Calculated properties

amorphous SiO₂ with 4.1 OH/nm², reaction O-H* + SiH3Cl → O-SiH2Cl* + H2, 1.45 nm² supercell, gas pressure 10 Pa by transition-state theory on optB88-vdW//r²SCAN+rVV10 (remark: r2SCAN+rVV10 missed its lab check on sticking probabilities; one patch of a glass that a learned potential made; the slab has a lower form; with estimated vibrations) -> log10 of the site-normalised net rate (s⁻¹) at 150 °C, parallel reactions not considered -7.4, log10 of the site-normalised net rate (s⁻¹) at 250 °C, parallel reactions not considered -5.9, log10 of the site-normalised net rate (s⁻¹) at 350 °C, parallel reactions not considered -4.8, log10 of the site-normalised net rate (s⁻¹) at 450 °C, parallel reactions not considered -4.1